hexagonal Ir6TiV in No. 187, under 10 GPa pressure by r²SCAN+D3(BJ) → N(E) within ~0.2 eV of E_F 0.496 states/eV per atom
rhombohedral AlGaIn5N7 in No. 160 by GFN1-xTB (tight binding) → average volume per atom 13.3 Å3/atom